Computed values

calcium ferrite (CaFe₂O₄) | HSE06 | calculated least direct gap 2.80 eV [measured: band gap = 1.9 eV (p-type)]
SnSb₂O₆ (P-31m) | r²SCAN shifted to the HSE06 gap | refractive index at long wavelengths 2.10 | electronic permittivity 4.42 | refractive index at 589 nm 2.21 | birefringence at long wavelengths 0.017 | birefringence at 589 nm 0.066 | onset of direct absorption at 1 per μm 2.72 eV
L21 TiMnCo₂ | r2SCAN | mean Bader charge (Ti) 1.39 e | mean Bader charge (Mn) 0.28 e | mean Bader charge (Co) -0.83 e
V₂OF₅ (P1) | r²SCAN+U | elastic constant (C11) 71.1 GPa | elastic constant (C12) -26.6 GPa | elastic constant (C13) 22.5 GPa | elastic constant (C22) 73.4 GPa | elastic constant (C23) 30.9 GPa | elastic constant (C33) 118 GPa
calcium vanadium oxide (Ca₂V₂O₇) (C2/m) | r²SCAN shifted to the HSE06 gap | refractive index at long wavelengths 1.92 | electronic permittivity 3.69 | refractive index at 589 nm 1.97 | birefringence at long wavelengths 0.087 | birefringence at 589 nm 0.091 | Abbe number 25
manganese cobalt copper nitride (MnCo₂CuN) (P4/mmm) | r2SCAN | states at the Fermi level 0.59 per eV per atom
CaPd₄Zn₂ intermetallic (Fmmm) | r2SCAN | mean Bader basin volume (Ca) 12.9 Å³ | mean Bader basin volume (Pd) 18.8 Å³ | mean Bader basin volume (Zn) 13.8 Å³
potassium uranium chloride (K₃UCl₆) (P2₁/c) | r²SCAN+U | calculated band gap 2.7 eV
B2 ScAl (Pm-3m) | r2SCAN | states at the Fermi level per eV per atom of its element (Sc 3d) 0.53 | states at the Fermi level per eV per atom of its element (Al 3p) 0.093
C₅H₁₄AsF₃O₂P₂ (P-1) | r²SCAN+rVV10 | mean electron mass 2.40 electron masses
t-Se | r²SCAN+rVV10 | electron mass (in the ab plane) 0.33 m_e | electron mass (along c) 0.15 m_e
FeCoP (P-62m) | r2SCAN | mean Bader charge (Fe) 0.28 e | mean Bader charge (Co) 0.35 e | mean Bader charge (P) -0.63 e